| Compound | Symmetry | System | Theory | Result |
|---|---|---|---|---|
| Al3As3InSb | No. 156 | -1% (0001) biaxial strain | HSE06 | theoretical minimum direct energy gap 1.223 eV; energy difference ΔE with respect to the unstrained lattice 2.390 meV/atom; average in-plane stress (tensile positive) -1.496 GPa |
| Al3Ga2N4P2Sc | No. 8 | - | CAM-B3LYP | theoretical minimum direct energy gap 3.838 eV |
| I6In2KY | No. 146 | - | r2SCANh | theoretical minimum direct energy gap 3.474 eV |
| HfOSe | No. 129 | -0.75% (110) biaxial strain | HSE06 | theoretical minimum direct energy gap 1.566 eV; energy difference ΔE with respect to the unstrained lattice 1.677 meV/atom; average in-plane stress (tensile positive) -2.380 GPa |